First-principles data

Crystal & Space group & System & Theory & Ionization potential (IP) [eV] \\
\hline
monoclinic Mg2NiBr6 & C2/m & nanosheet, layer number N = 1 & HSE06+D3 & 7.8 \\